sulfur in the core of the Σ = 19 (116)[11̄0] symmetric tilt CSL boundary in bcc molybdenum (interstitial, 1.63 solute atoms per nm²) was studied in r²SCAN, where its min. S-Mo interatomic distance, d_min equals 2.40 Å, its Bader-analysis charge state of the sulfur solute (negative = electrons gained) equals -1.15 e and its grain boundary expansion relative to the clean boundary, measured along the boundary normal equals 0.13 Å.